First-principles data

1. NbWMoSi6 (Imm2, No. 44), at 8 GPa: r2SCAN volume 13.3 Å³/atom